First-principles data

With r2SCAN, we obtain for SrIr2B2N (I4/mmm, tetragonal) (at 5 GPa) a mean atomic volume of 12.4 Å3/atom.

With rVV10, we obtain for Zr2PtS6 (P-3m1, trigonal) (+3% uniaxial strain along [1-100]) a mean atomic volume of 22.1 Å3/atom.